PBEsol gives a Pb_Pd center in FePtPdCu (#119) (substituted fraction x = 1/8) (remark: doubtful) a cell spin magnetic moment of 29.57 Bohr magnetons.